Simulation summary

r2SCAN+rVV10 with HSE06 band edges run on GeAsSe (Pnna), point defect O_Se, growth conditions chosen to minimise the dopant's formation energy, chemical potentials of -2.77 eV (O) and -0.43 eV (Se) referenced to the elements (remark: not checked against measurements) finished: defect formation energy ΔH_D,q (q = 0, E_F = E_V) = 0.80 eV, defect formation energy ΔH_D,q (q = -2, E_F = E_V) = 5.14 eV, formation energy (E_F = E_g/2) = 0.80 eV